Calculated properties

r2SCAN+rVV10 run on perovskite NaTaO3, (110) film at -2% biaxial strain, space group Pnma (remark: not checked against measurements) finished: strain energy relative to the unstrained cell = 32.1 meV per formula unit, mean biaxial stress (negative if compressive) = -5.3 GPa
r2SCAN+rVV10 run on Ruddlesden-Popper Ca4Hf3O10, (001) film at 0% biaxial strain, space group P21/c (remark: not checked against measurements; the Ruddlesden-Popper cell can't hold tilts that may lower it) finished: strain energy relative to the unstrained cell = 42.0 meV per formula unit, mean biaxial stress (negative if compressive) = -0.1 GPa
r2SCAN+rVV10 run on Ruddlesden-Popper Ca4Zr3O10, (001) film at +2% biaxial strain, space group Pc (remark: not checked against measurements; the Ruddlesden-Popper cell can't hold tilts that may lower it) finished: strain energy relative to the unstrained cell = 204.4 meV per formula unit, mean biaxial stress (negative if compressive) = 4.6 GPa
PBEsol run on perovskite-type BaTiO3, (001) film clamped to the lattice of LaNiO3, space group P4mm (remark: not checked against measurements) finished: strain energy relative to the unstrained cell = 194.2 meV per formula unit, mean biaxial stress (negative if compressive) = -9.9 GPa, biaxial strain ε (ε > 0 for tension) = -4.88 %
r2SCAN+rVV10 run on Ba4Ti3O10 in the Ruddlesden-Popper structure, (001) film at +2% biaxial strain, space group Fmm2 (remark: not checked against measurements) finished: strain energy relative to the unstrained cell = 94.4 meV per formula unit, mean biaxial stress (negative if compressive) = 2.9 GPa